Computed values

low-cristobalite SiO$_2$(101) (single-silanol coverage: 4.9 nm⁻²), band of the O-H stretch of weakly hydrogen-bonded OH bonded to Si (one mode per cell) at the reacting site after the step O-MoCl4* + H2O → O-MoCl3(OH)* + HCl (earlier: MoCl5 binds at O-H and loses Cl as HCl), 1.6 nm² cell
functional: r2SCAN+rVV10
remark: such values missed their lab check in r2SCAN+rVV10; the product may have lower forms; rough for a hydrogen-bonded group
0→1 transition wavenumber (Morse oscillator estimate): 3367 cm^-1

bare Mo(110) surface, C atom (in C6H6N; bonded to H and 2 C, and to Mo of the surface; C-C 1.43 to 1.46 Å, C-surface Mo 2.25 Å; one of 2 alike) of the adsorbed product of the step aniline → NHPh* + H* (aniline dissociates at a bond to H), coverage 0.89 per nm²
functional: PBEsol ΔSCF on r2SCAN+rVV10 geometries
remark: not checked against measurements; the product may have lower forms
C 1s core-electron binding energy shift (ΔCEBE) relative to C attached to H and 2 C in an isolated aniline molecule (adjacent heavy atoms at 1.39 and 1.40 Å), after adding the adsorbate-free slab's work function: -1.16 eV

pristine Ru(0001), reaction Si(nPr)Cl3 → SiC3H7* + Cl* + Cl* + Cl* (Si(nPr)Cl3 = trichloro(propyl)silane), 1.01 nm² cell
functional: r2SCAN+rVV10
remark: this method missed its lab check on barriers
activation barrier from the adsorbed state: 0.65 eV
TS energy relative to separated reactants: -0.46 eV

amorphous oxide of In and Zn in the atomic ratio 1:5, O atom (bonded to 4 Zn; 3.84 Å from the defect) at interstitial H (charge +1; as a hydroxyl; nearest metals Zn at 2.4 Å, Zn at 2.4 Å, Zn at 2.4 Å, Zn at 2.5 Å and Zn at 2.5 Å)
functional: r2SCAN
remark: not checked against measurements; a learned potential made the glass; without the cell's charged background, about 0.2 eV higher per unit of positive charge; with the core hole its sign may differ
O 1s binding energy shift without final-state effects, relative to the O average in the defect-free film: -0.16 eV
initial-state oxygen 1s core-electron binding energy minus that of the same atom without the defect: 0.02 eV

amorphous In-Ga-Zn oxide (In:Ga:Zn = 1:1:4), Zn atom (neighbours O at 1.98, 1.98 and 1.99 Å; nearest metal Ga at 2.90 Å; 1.92 Å from the defect) at an O vacancy holding one H (charge 0; as H on metal; the missing O was bonded to 1 Ga and 2 Zn; nearest metals Ga at 1.8 Å, Zn at 1.9 Å, Zn at 2.1 Å, Zn at 3.2 Å and Zn at 3.2 Å)
functional: r2SCAN
remark: not checked against measurements; a learned potential made the glass; the isotropic part lacks core polarization; this form is never the stable one in HSE06
contact hyperfine coupling to the Zn-67 nucleus: 108 MHz
⁶⁷Zn HFC tensor principal value of least magnitude: 100 MHz
principal ⁶⁷Zn HFCC (middle in magnitude): 103 MHz
⁶⁷Zn HFC tensor principal value of greatest magnitude: 120 MHz

reactant complex (RC) for WF$_6$ + SiH(NH$_2$)$_3$ → WHF$_5$ + SiF(NH$_2$)$_3$ in the gas phase, singlet; second reactant: a molecular model of a hydride on nitride; surface modeled: silicon nitride
functional: ωB97X-D3(BJ)
molar entropy at 298 K and 1 bar referenced to the isolated reactants: -170.4 J/(mol K)
length of the additional W-N bond between the two reactants: 2.25 angstrom
MBO of the extra W–N bond between the two reactants: 0.57
total Hirshfeld charge of the reactant 1 fragment: -0.27 e

the gas-phase dissociation SnH2(NHMe2) → SnH2 + HNMe2
functional: B2GP-PLYP-D3(BJ)//ωB97X-D3(BJ)
remark: not checked against measurements
energy required to break the bond at T = 0 K: 1.09 eV

decomposition of surface-bound CH$_2$C(O)CH$_2$O to surface-bound CH$_2$C(CH$_2$)O and oxygen adatom on Cu(111)
functional: rev-vdW-DF2
d$_{TS}$(C-O), breaking bond: 2.38 angstrom
imaginary frequency of the transition state (magnitude, rigid slab): 108 cm^-1
net adsorbate charge at the transition state from Bader analysis: -1.41 e
ZPE correction to E$_a$,fwd: -0.09 eV

O vacancy binding two H atoms in amorphous Ga-Zn-O (Ga:Zn = 1:2), mean over sites
functional: HSE06 (relaxed in HSE06)
remark: a learned potential made the glass; not checked against measurements; the RPA puts such levels lower in energy
charge-state transition level (2+/0) under the CBM: 0.06 eV
(+2/0) charge transition level below the conduction band minimum, after any downhill hop in each charge state: 0.11 eV

TiTaN2 (space group I41/amd), Ru migration by the interstitial mechanism, an ordered alloy
functional: r2SCAN
Q$_{Bader}$(Ru), lowest-energy state: -0.13 e
local magnetic moment on Ru in the most stable configuration: 0.0 Bohr magnetons
defect-induced volume change upon relaxation, lowest-energy state: 24.3 Å^3
shortest Ru–N interatomic distance in the most stable configuration: 2.00 angstrom
shortest Ru–Ti interatomic distance in the most stable configuration: 2.17 angstrom

the aqueous cleavage of the Ge-Si bond of Ge(OSiH3)3-SiH3 (a cluster model of SiGe under its native oxide) by water, 3 further explicit waters, in pure water, direct path with no adduct
functional: ωB97M-V/SMD//B3LYP-D4
remark: this method missed its lab check; ωB97M-V's barriers for Ge and SiGe are far above those from measured etch rates
gas-phase electronic energy component of the Gibbs free energy of activation at 25 °C: 213.3 kJ/mol
ΔΔG‡_solv (continuum model, 25 °C): -72.1 kJ/mol
ZPE part of the Gibbs barrier (25 °C): -4.4 kJ/mol
thermal enthalpy contribution to the Gibbs free energy of activation at 25 °C: -2.1 kJ/mol
−TΔ‡S (25 °C): 48.8 kJ/mol

reaction of HF with Si(OH)$_3$–SnH$_3$ (model compound for SiGeSn) that cleaves the Si–Sn linkage in aqueous solution, 3 further explicit waters, etchant at 1 mol/L, associative path
functional: LC-ωPBE-D3(BJ)/SMD//B3LYP-D4
remark: this method missed its lab check
Gibbs energy change ΔG for forming the prereaction complex from the separated reactants at 25 °C: 20.1 kJ/mol
ΔG$_{TS1}$ referenced to the separate reactants (Si–F bond making and H transfer, T = 25 °C): 55.6 kJ/mol
relative free energy ΔG of the adduct IM1 at 25 °C (separated reactants taken as zero): 40.8 kJ/mol
G(TS2) − G(separated reactants) for the Si–Sn bond-breaking step at 25 °C: 55.9 kJ/mol
ΔG(IM2) relative to isolated reactants (bond cleaved, new group on central atom, T = 25 °C): 28.9 kJ/mol
free energy of the H-transfer transition state TS3 relative to the isolated reactants at 25 °C: 25.2 kJ/mol

the gas-phase dissociative electron attachment e⁻ + FeH(CO)2 → FeH(CO)⁻ + CO
functional: r2SCAN-D4//ωB97X-D3(BJ)
remark: not checked against measurements; a ground state's spin is unsure
thermochemical threshold at 0 K: 0.07 eV

wurtzite AlN with B on 8.33% of the cation sites, (0001) film at +1% biaxial strain, one quasi-random Al44B4N48 cell
functional: PBEsol
remark: the same calculation in r2SCAN+rVV10 missed its lab check
thickness-mode electromechanical coupling coefficient kt²: 8.9 %

sapphire (aluminium oxide), rhodium atom occupying an aluminum lattice site, net spin 2 μB at charge +2 and 1 μB at charge +1
functional: HISS
remark: such values missed their lab check
lattice relaxation energy in charge state +2, starting from the relaxed structure of charge state +1: 1.00 eV
electron–phonon coupling strength (Huang–Rhys factor) in charge state +2, from the geometry of charge state +1: 13
effective phonon frequency ħΩ for charge state +2 in the +2/+1 configuration coordinate diagram: 68 meV
lattice relaxation energy in charge state +1, starting from the relaxed structure of charge state +2: 1.07 eV
electron–phonon coupling strength (Huang–Rhys factor) in charge state +1, from the geometry of charge state +2: 14
effective phonon frequency ħΩ for charge state +1 in the +2/+1 configuration coordinate diagram: 68 meV

the aqueous cleavage of the Si-Ge bond of Si(OSiH3)2(GeH3)-GeH3 (a cluster model of SiGe under its native oxide) by F⁻, 3 further explicit waters, etchant at 1 mol/L, associative path
functional: ωB97M-V/C-PCM//B3LYP-D4
remark: this method missed its lab check; the change with temperature is unreliable; rough, as its top isn't a saddle; ωB97M-V's barriers for Ge and SiGe are far above those from measured etch rates
log10 of the pseudo-first-order Eyring rate constant per bond in s⁻¹ at 80 °C and 1 mol/L etchant: 3.8